When AgInAl4Te8 (space group C2) is calculated with Meep, on r²SCAN with the gap of HSE06, the wire-grid extinction ratio at 193 nm is 21.4 dB and the wire-grid transmittance at 193 nm is 31 %.
We ran r²SCAN, from the optical spectrum on NaB6 (space group Pm-3m) and found that its plasma energy of the free electrons is 4.98 eV.
When ScAl7N8 (space group Cm) is calculated with Boltzmann equation in r²SCAN, the ratio of the best direction's lattice thermal conductivity to the worst's at 300 K by the Boltzmann equation in r2SCAN is 1.07, the lattice thermal conductivity in its worst direction at 300 K by the Boltzmann equation in r2SCAN is 98.10 W/(m K), the mean width of the phonons, as a share of their frequency, at 300 K by the Boltzmann equation in r2SCAN is 0.25 %, the mean lattice thermal conductivity at 300 K by the Boltzmann equation in r2SCAN is 102.53 W/(m K) and the mean lattice thermal conductivity in r2SCAN at 300 K in grains of 20 nm is 17.1 W/(m K).
When Zr2TiO6 (space group Pbcn) is calculated with r2SCAN, the formation energy is -3.60 eV/atom.
We ran r²SCAN+rVV10 on CsPrS2 (space group P63/mmc) (remark: 4f levels left out) and found that its calculated band gap is 2.49 eV.
We ran the bands' velocities (r²SCAN, with PBEsol's spin-orbit correction) on LuCu4Be (space group P-6m2) (spin-orbit: if heavy) and found that its plasma energy in r2SCAN, with any correction for spin-orbit coupling is 6.36 eV.
We ran PBEsol on Ca2Au3Ga2(041) (space group Cmcm) and found that its work function is 3.33 eV.
We ran r²SCAN+rVV10 on LiAsF6·3H2O (space group P63mc) and found that its density is 2.65 g/cm³, its energy above competing phases is -4 meV/atom and its cohesive energy is 3.72 eV/atom.
When La2PtO4 (space group Cmce) is calculated with HSE06, the calculated band gap is 1.95 eV.
We ran r²SCAN+rVV10 on K2SnAs2S6 (space group P-3) and found that its magnetic moment is 0.00 μB/atom.
When Lu6WO12 (space group R-3) is calculated with r2SCAN, the lattice thermal conductivity along a at 300 K by the Boltzmann equation in r2SCAN is 3.68 W/(m K), the lattice thermal conductivity along b at 300 K by the Boltzmann equation in r2SCAN is 3.68 W/(m K), the lattice thermal conductivity along c at 300 K by the Boltzmann equation in r2SCAN is 4.72 W/(m K), the free path beyond which half of the heat is carried at 300 K by the Boltzmann equation in r2SCAN is 48.9 nm, the mean lattice thermal conductivity with one isotope of each element at 300 K by the Boltzmann equation in r2SCAN is 4.03 W/(m K) and the share of the heat-carrying phonons' scattering that is by four-phonon collisions at 300 K by the Boltzmann equation in r2SCAN is 14.4 %.
We ran r2SCAN on RbCaAg2Te4 (space group I4mm) and found that its volume is 30.4 Å³/atom.